| crystal | space group | system | theory | remark | result |
|---|---|---|---|---|---|
| Si(111), with one OH on each top Si atom | - | reaction O-H* + InMe3 → O-InMe2* + CH4 (first ligand exchange), 1.15 nm² cell | r2SCAN+rVV10 | this method missed its lab check on barriers | activation barrier (from the adsorbed state) 0.61 eV; transition-state energy (relative to the separated reactants) -0.23 eV; reverse barrier (from the adsorbed products) 1.57 eV; overall barrier (largest rise from any state to a later one, desorption included) 0.61 eV |
| rutile TiO₂ | P4₂/mnm, No. 136 | ruthenium substituting for titanium (Ru_{Ti}), net spin 2 μB at charge +2 and 3 μB at charge +1 | r2SCAN + one-dimensional multiphonon theory with HSE06 coupling | depends on the cell's size; other routes probably dominate; such values missed their lab check badly, and real capture can be far faster | direct multiphonon capture cross-section at 300 K (electron capture at charge +2) 1.1e-24 cm² |
| ordered Hf₀.₅Zr₀.₅O₂ | Pc, No. 7 | tungsten–strontium complex (W_{Hf}–Sr_{Hf}), polar orthorhombic phase, Hf and Zr in alternate (001) planes, charge +1, spin 1/2, about C1 symmetry, nucleus: Zr with 7 O at 2.02 to 2.33 Å, 2.1 Å from the atom with the most spin | r2SCAN on HSE06 geometries | this charge is never the stable one; the isotropic part lacks core polarization; in a test radical the isotropic part was over 25% off the all-electron value | axial ⁹¹Zr hyperfine coupling b (A∥ = a + 2b) 0.77 MHz |
| HfSiO₄ | I4₁/amd, No. 141 | nitrogen–boron complex (N_{O}–B_{Si}), charge -1, spin 1/2, about Cs symmetry, nucleus: O with 1 Si at 1.62 Å and 2 Hf at 2.11 to 2.25 Å, 2.86 Å from the atom with the most spin, mean of 2 alike | PBEsol on HSE06 geometries | the sign means little, as η is near 1 | quadrupole coupling eQVzz/h of ¹⁷O -2.66 MHz |
| Re | P63/mmc | C trapped at a vacancy | RPBE on rescaled r2SCAN geometries | not checked against measurements | log10 of the vacancies per host atom needed to trap half of the C (100 °C) -8.4; log10 of the vacancies per host atom needed to trap half of the C (400 °C) -5.1; log10 of the vacancies per host atom needed to trap half of the C (800 °C) -3.6 |
| dissociation of adsorbed CH₃CH(CH₃)OH into adsorbed CH₃CH(CH₂)OH and H on the Ir(111) surface precovered with 1.9 MeCp ligands per nm² | - | 1.61 nm² cell | RPBE//rev-vdW-DF2 | any barrier to entering the layer is left out | energy of the transition state relative to the gas-phase reactant 1.63 eV |
| Rh(EtCp)(CO)2 adsorbed on Rh(111) precovered with 7.6 O per nm² | - | 1.57 nm² cell | rev-vdW-DF2 | this method missed its lab check on clean surfaces; the layer rearranges into a higher form than its reference, and a lower one may exist; the layer has a lower arrangement that the search missed; the search may have missed a lower arrangement of the layer | adsorption energy (negative if bound) -2.47 eV |
| Mn substituting for Sc at the Σ3 (112)[1-10] symmetric tilt grain boundary in L12 Al3Sc | - | 0.61 solute atoms per nm² | r2SCAN + Landauer transport | this method missed its lab check on pure metals' clean boundaries; what a magnetic solute adds depends strongly on the functional; may not be converged | specific resistance of one spin channel alone (spin up) 3.80 fΩ m²; specific resistance of one spin channel alone (spin down) 3.60 fΩ m² |
| hydroxylated α-Al2O3(1-102), with 4.1 terminal OH and 4.1 bridging OH per nm², after adsorbing 3.3 HF per nm² | - | removal of one surface atom as H2O(g), 1.22 nm² cell | r2SCAN+rVV10 | not checked against measurements; an upper bound; the starting surface has a lower form | removal energy (at the easiest site found, with any ligands taken from the surface) 1.78 eV |
| gaseous SbEtCl2 | - | name: dichloro(ethyl)antimony | binary-encounter-Bethe (BEB) theory on G0W0 levels//ωB97X-D3(BJ) | not checked against measurements | total electron-impact ionization cross section at 70 eV 17.5 Å²; total electron-impact ionization cross section at 100 eV 16.6 Å²; total electron-impact ionization cross section at 200 eV 12.6 Å²; total electron-impact ionization cross section at 500 eV 7.13 Å²; total electron-impact ionization cross section at 1000 eV 4.26 Å² |
| indium gallium oxide (amorphous, 1 In per 2 Ga) | - | Ga atom (bonded to 4 O; 2.98 Å from the defect) at interstitial H (charge +1; as a hydroxyl; nearest metals Ga at 2.3 Å, Ga at 2.4 Å, In at 2.5 Å, Ga at 3.0 Å and In at 3.0 Å) | LAK on r2SCAN geometries | such values missed their lab check; a learned potential made the glass | quadrupole coupling C_Q of ⁷¹Ga -16.7 MHz |
| prereaction complex for the insertion BBr₃(g) + GeH₂(g) → BBr₂GeH₂Br(g) | - | singlet | PBE0-D3(BJ)//ωB97X-D3(BJ) | not checked against measurements | enthalpy at 298 K relative to the separated reactants -109.7 kJ/mol |